Q: What does r2SCAN give for MgHfZrN3 in Imm2?
A: The shear modulus is 169 GPa and the E is 408 GPa.

Q: What does r2SCAN give for Cu2MgSiSe2S2 in C2?
A: The calculated band-gap energy is 1.7 eV.

Task: estimate the r2SCAN result for CaAl2SiS6 in P1.
Answer: compression modulus 22 GPa

Q: What does r2SCAN+U give for K4NaGaV4O14 in P-4?
A: The compression modulus is 35 GPa.

Task: estimate the r2SCAN result for Na3Sc2Se3 in R-3m.
Answer: compression modulus 24 GPa

Q: What does r2SCAN+rVV10 give for InAs2O6 in P-31m?
A: The shear modulus is 72 GPa and the E is 188 GPa.

Task: estimate the r2SCAN with independent particles and HSE06's gap, at long wavelengths result for Cu2Ge2HI3 in P3m1.
Answer: static birefringence Δn (IPA) 0.199 and independent-particle refractive index in the long-wavelength limit 2.65

Task: estimate the r2SCAN result for ScZr3Pd8Pt4 in I4/mmm.
Answer: atomic volume 16 Å³ per atom